compound	symmetry	system	theory	remark	density of states within about 0.4 eV of the Fermi energy [states/eV per atom]
platinum zinc antimonide Pt$_{3}$ZnSb$_{2}$	Cmcm, no. 63	-	r²SCAN+rVV10+SOC	-	0.363
CaY2In9	P4/mmm	-	r2SCAN	-	0.434
D024 TiPd3	P63/mmc	Pt substituting for Ti (site 1 of 2), 1 in 12	PBEsol	-	0.422
CuAu-type NbIr	-	tungsten atom occupying a niobium lattice site (WNb), 6.25% W doping	vdW-DF-cx	-	0.802
VMo	Pmmn	Ta substituting for V (next to 8 Mo and 6 V), 25% Ta	PBEsol	-	0.819
Zr$_{3}$AlC$_{2}$ MAX phase	-	germanium atom occupying a carbon lattice site (GeC), 25% Ge doping	PBEsol	-	0.449
MgNiP	P63/mmc	-	TPSS	-	0.473
Y-Ni-Sn compound YNiSn	P31m, no. 157	arsenic atom occupying a tin lattice site (AsSn), 1/9 substitution	HSE06	-	0.279
Sr4Zn3Si	Pmm2	neutral H interstitial, 32-atom cell	BEEF-vdW	-	0.712
Hf$_{3}$S$_{4}$Te$_{2}$	P3m1, no. 156	zirconium atom occupying a hafnium lattice site (ZrHf) (site 2 of 3), 1/12 substitution	r²SCAN+D3(BJ)	-	0.197
barium magnesium silver germanide BaMg$_{2}$AgGe	I4mm, no. 107	-	vdW-DF3-opt2	-	0.452
lanthanum platinum silver germanide La$_{2}$Pt$_{3}$AgGe$_{4}$	C222, no. 21	zinc atom occupying a germanium lattice site (ZnGe) (site 3 of 3), 1/12 substitution	SOGGA	-	0.487
strontium rhodium germanide SrRhGe$_{3}$	I4mm, no. 107	neutral germanium antisite on the rhodium site (GeRh), 25-atom supercell	HSE06	-	0.273
alpha-Ti$_{3}$C$_{2}$Si	-	-	HSEsol	-	0.251
hafnium cobalt germanide Hf$_{4}$Co$_{7}$Ge$_{6}$	Im$\bar{3}$m, no. 229	cadmium atom occupying a germanium lattice site (CdGe), 1/12 substitution	optB88-vdW	-	0.465
Ti-Ru-Fe compound Ti$_{3}$Ru$_{2}$Fe	P4/mmm, no. 123	manganese atom occupying a ruthenium lattice site (MnRu), 25% Mn doping	SCAN+rVV10	doubtful: the average over energy may be far from the value at the Fermi level itself, and can even change the other way	0.310